With r2SCAN, we obtain for monoclinic AlB$_2$N$_2$P in Cm, no. 8 (remark: doubtful: it includes the strain energy of another functional's geometry) an enthalpy of formation of -0.6 eV/atom. With MACE-MPA-0 (machine-learned potential), we obtain for Sc4VN5 in R-3m an enthalpy of formation of -1.8 eV/atom. Calculations on orthorhombic Ag$_3$Al$_4$La$_2$Pd$_3$ in Amm2, no. 38 with vdW-DF-C09 yield an enthalpy of formation of -0.6 eV/atom. With SCAN, we obtain for β-Fe$_2$O$_5$P (remark: doubtful: it includes the strain energy of another functional's geometry) an enthalpy of formation of -2.1 eV/atom. With PBEsol, we obtain for monoclinic AlN$_5$Sc$_3$Y in Cm, no. 8 an enthalpy of formation of -1.8 eV/atom. With LDA, we obtain for GePb4C5 in R3m (remark: doubtful: it includes the strain energy of another functional's geometry) an enthalpy of formation of 1.3 eV/atom. With PET-OMat-S (machine-learned potential), we obtain for rhombohedral S$_8$Sn$_3$Zr in R$\bar{3}$m, no. 166 an enthalpy of formation of -0.6 eV/atom. With revPBE, we obtain for orthorhombic N$_2$VW in Imm2, no. 44 (remark: doubtful: it includes the strain energy of another functional's geometry) an enthalpy of formation of -0.6 eV/atom. With PBE, we obtain for monoclinic Ge$_2$SiZr in Cm, no. 8 an enthalpy of formation of -0.1 eV/atom. Calculations on tetragonal CdMgO$_2$ in P4/mmm, no. 123 with SCAN (remark: doubtful: it includes the strain energy of another functional's geometry) yield an enthalpy of formation of -2.0 eV/atom. With LDA, we obtain for cubic Br$_6$Cs$_2$InSc in Fm$\bar{3}$m, no. 225 (remark: doubtful: it includes the strain energy of another functional's geometry) an enthalpy of formation of -1.9 eV/atom. Calculations on tetragonal GePdPt in I$\bar{4}$m2, no. 119 with PBEsol yield an enthalpy of formation of -0.5 eV/atom. Calculations on YPbPS in P4/mmm with r²SCAN+rVV10 yield an enthalpy of formation of -1.3 eV/atom. With PBE+D3(BJ), we obtain for trigonal S$_7$SeTa$_3$W in P3m1, no. 156 an enthalpy of formation of -1.0 eV/atom. With PBEsol, we obtain for PSbO4 in Cmmm an enthalpy of formation of -1.4 eV/atom. With LDA, we obtain for monoclinic Hf$_4$N$_7$Ti$_3$ in C2/m, no. 12 (remark: doubtful: it includes the strain energy of another functional's geometry) an enthalpy of formation of -2.2 eV/atom.